DFT results

| Compound | Space group | Functional | Enthalpy of mixing ΔH_mix from the P4/mmm end members Rb5AgO2Te and K5AgO2Te [meV per atom] |
|---|---|---|---|
| AgK2O2Rb3Te | P-4m2 | AM05 | 5.521 |